Calculated properties

compound & system & theory & d(N–Si) at the TS (bond formed) [Å] & R(H-H) in the transition-state geometry, new bond [Å] & d(N–H) at the TS (bond cleaved) [Å] & d(Si–H) at the TS (bond cleaved) [Å] & lower bound on ν$_{imag}$ at the transition state [cm⁻¹] \\
\hline
4H-polytype SiC(0001) covered by H & reaction NH3(g) + H* → NH2* + H2(g) (exchange with a surface group; the two bonds swap partners) at a surface Si atom, slab model with a 0.98 nm² lateral cell & r²SCAN+rVV10 & 1.84 & 1.13 & 1.17 & 2.46 & 706 \\